DFT results

We ran LDA on r2SCAN+rVV10 geometries on a substrate-free HfO2 film 6 cation layers thick, cut parallel to the (001) plane of the monoclinic P21/c crystal (bare 2×1 supercell of 53 Å² with 2 Nd substituting for Hf and 1 O vacancy, dopants in cation layer 2 from the surface) (remark: the same calculation in r2SCAN+rVV10 missed its lab check; the doped film is only metastable with the dopants in the middle) and found that its E_seg relative to the middle of the film (negative means favorable) is -0.350 eV per Nd.

We ran B3LYP-D4/C-PCM on the transition state in the aqueous cleavage of the Ge-H bond of Ge(GeH3)3-H (a cluster model of germanium) by F⁻ with NH4⁺ (3 further explicit waters, etchant at 1 mol/L, its parts already together, direct path with no adduct; at this point: Ge-F forms, Ge-H breaks and H transfer) and found that its r(Ge–H_leaving) is 1.976 Å, its imag. freq. (abs. value) is 531 cm-1, its r(Ge–F, forming) is 2.019 Å and its ∠(incoming group···central atom–leaving group) is 177 °.

We ran HISS on an O vacancy with added 2 H near the interface of HfO2 on Si(001) (2.7 Å into the amorphous HfO2 from interface 1, the upper (001) face of Si against HfO2) (remark: one site in one model; the passivant doesn't stay bonded at the defect; the same calculation in HSE06 missed its lab check) and found that its energy of the +4/+2 charge transition level above the valence-band maximum of silicon is 0.16 eV.

When one impact of a neutral 25 eV Xe atom on amorphous SiO2 with a free OH surface concentration of 1.4 × 10¹⁴ cm⁻² (projectile launched perpendicular to the surface, aimed to miss oxygen 0.6 Å deep by 0.34 Å and silicon 1.2 Å deep by 1.46 Å, 0 K substrate, depths taken from the highest host atom, negative above it) is calculated with r2SCAN molecular dynamics (remark: the total energy wasn't well conserved; one trajectory, not a mean; a learned potential made the glass), the instantaneous slab kinetic energy (t = 64.3 fs) is 6.55 eV, the instantaneous slab kinetic energy (t = 85.3 fs) is 5.31 eV, the instantaneous slab kinetic energy (t = 176.8 fs) is 5.70 eV, the instantaneous slab kinetic energy (t = 295.3 fs) is 8.53 eV, the instantaneous slab kinetic energy (t = 416.8 fs) is 6.49 eV and the instantaneous slab kinetic energy (t = 578.8 fs) is 4.32 eV.

When an In–Nb defect pair (In(Hf)–Nb(Hf)) in baddeleyite-type hafnium dioxide (charge -1, spin 1/2, about C1 symmetry, nucleus: Hf with 7 O at 2.05 to 2.25 Å, 3.3 Å from the atom with the most spin) is calculated with DD-PBE0 on HSE06 geometries (remark: hardly checked against measurements for such a metal; the isotropic part lacks core polarization), the isotropic component of the ¹⁷⁷Hf hyperfine tensor is 9.54 MHz and the axial part (A∥ − A_iso)/2 of the ¹⁷⁷Hf hyperfine tensor is 0.25 MHz.

When Ti(CH3)Cl3 adsorbed on Al-terminated γ-TiAl(110) precovered with 3.7 CH3CH(CH2)CH3 per nm² (cell cross-section 1.37 nm^2) is calculated with optB88-vdW//rev-vdW-DF2 (remark: the same calculation in rev-vdW-DF2 missed its lab check on clean surfaces; the layer rearranges into a higher form than its reference, and a lower one may exist; may include a further rebuilding of the surface), the chemisorption or physisorption energy (negative if bound) is -0.58 eV and the weakening of adsorption relative to the clean surface (positive if weaker) is 1.81 eV.

We ran RPBE on a single Ir adatom at a densely packed step edge of V(110) (remark: the same calculation in r2SCAN+rVV10 missed its lab check on barriers) and found that its hop barrier for an adatom attached at the step's foot, moving along the step is 0.471 eV, its descent saddle-point energy for the hop mechanism, relative to the upper-edge adsorption site is 1.663 eV and its E_a for step descent by exchange (initial state at the upper step edge) is 0.397 eV.

We ran collision-limit rate theory on ωB97M-V//ωB97X-D3(BJ) on the gas-phase ligand exchange ScBr3 + BCl3 → ScBr2Cl + BBrCl2 (remark: not checked against measurements; no saddle was found, and the real rate may be far lower) and found that its upper limit to log₁₀ k at 100 °C (high-pressure limit, k in cm³ molecule⁻¹ s⁻¹) is -10.3, its upper limit to log₁₀ k at 200 °C (high-pressure limit, k in cm³ molecule⁻¹ s⁻¹) is -10.0, its upper limit to log₁₀ k at 300 °C (high-pressure limit, k in cm³ molecule⁻¹ s⁻¹) is -9.8 and its upper limit to log₁₀ k at 400 °C (high-pressure limit, k in cm³ molecule⁻¹ s⁻¹) is -9.7.